## 3C-carborundum, B_{Si}
derived from HSE06 and from a hydrogen-like model (on r²SCAN's band mass) results
ΔE between dopant acceptor level E_A and nearest band edge: 0.18 eV